[r²SCAN+rVV10] orthorhombic Ba2C3 [#58]: magnetization M = 0.0 μ_B/atom
[HSE06] orthorhombic SnO5S [#52]: magnetization M = 0.0 μ_B/atom
[r2SCAN] orthorhombic Hf4Ca3SrO12 [#26]: magnetization M = 0.0 μ_B/atom
[r2SCAN] orthorhombic Al2Ca3Ge2 [#71]: magnetization M = 0.0 μ_B/atom
[r2SCAN] cubic Sn3Mg2O8 [#212]: magnetization M = 0.0 μ_B/atom
[r2SCAN] RuOF2 [Cmmm]: magnetization M = 0.0 μ_B/atom
[r2SCAN] orthorhombic Tc3Ge5 [#52]: magnetization M = 0.1 μ_B/atom
[r²SCAN+rVV10] monoclinic ReCuAgCl6 [#4]: magnetization M = 0.0 μ_B/atom
[r²SCAN0] CsCl-type calcium oxide: magnetization M = 0.0 μ_B/atom
[r2SCAN] cubic CuPt6Si [#225]: magnetization M = 0.0 μ_B/atom
[B3LYP] Cu16Al16SnTe15S16 [P1]: magnetization M = 0.0 μ_B/atom
[r2SCAN] trigonal Ba6Li2NF11 [#164]: magnetization M = 0.0 μ_B/atom